{"formula": "gas-phase reaction AlF3(PMe3) → AlF3 + PMe3", "xc": "CCSD(T)//PBE0-D3(BJ)", "bond-breaking enthalpy at 298 K [kJ/mol]": 139.4}
{"formula": "the gas-phase reaction SiMe3(tBu) → SiMe3 + tBu", "xc": "CCSD(T)//PBE0-D3(BJ)", "bond-breaking enthalpy at 298 K [kJ/mol]": 349.0}
{"formula": "the gas-phase reaction TaF4(OiPr) → TaF4 + OiPr", "xc": "ωB97M(2)//PBE0-D3(BJ)", "remark": "not checked against measurements", "bond-breaking enthalpy at 298 K [kJ/mol]": 460.0}
{"formula": "gas-phase reaction SiH3(StBu) → SiH3 + StBu", "xc": "ωB97M-V//PBE0-D3(BJ)", "remark": "not checked against measurements", "bond-breaking enthalpy at 298 K [kJ/mol]": 357.7, "ΔG (298 K, 1 bar) [kJ/mol]": 310, "ΔG (500 K, 1 bar) [kJ/mol]": 277, "ΔG (700 K, 1 bar) [kJ/mol]": 244}
{"formula": "gas-phase reaction VCl3(SH) → VCl3 + SH", "xc": "PBE0-D3(BJ)", "remark": "not checked against measurements", "bond-breaking enthalpy at 298 K [kJ/mol]": 219.4, "entropy of reaction at 298 K and 1 bar [J/(mol K)]": 147}
{"formula": "the gas-phase reaction CrO → Cr + O", "xc": "r2SCAN-D4//PBE0-D3(BJ)", "remark": "not checked against measurements", "bond-breaking enthalpy at 298 K [kJ/mol]": 453.8}
{"formula": "gas-phase reaction MoCl5I → MoCl5 + I", "xc": "PBE0-D3(BJ)", "bond-breaking enthalpy at 298 K [kJ/mol]": 2.8, "entropy of reaction at 298 K and 1 bar [J/(mol K)]": 136}
{"formula": "gas-phase reaction BCl2(NC4H8) → BCl2 + NC4H8", "case": "NC4H8: pyrrolidino", "xc": "CCSD(T)//PBE0-D3(BJ)", "remark": "not checked against measurements", "bond-breaking enthalpy at 298 K [kJ/mol]": 525.5}